First-principles data

RPBE at r2SCAN's lattice run on wurtzite AlN (P63mc), Be on Al's site next to C on N's site, charge 0, C3v symmetry finished: mean distance from Be to 3 N neighbours (for the defect's Be) = 1.712 Å, mean distance from C to 3 Al neighbours (for the defect's C) = 1.929 Å